Simulation summary

## ScAgSTe in P1
DFT-PBE results
crystal density: 4.489 g/cc
mean nearest-neighbour (NN) spacing: 2.572 Å
cell length a: 7.531 Å
b: 7.552 Å
unit cell dimension c: 8.665 Å
Sc-site bond length averaged over the 4 nearest neighbours: 2.635 Å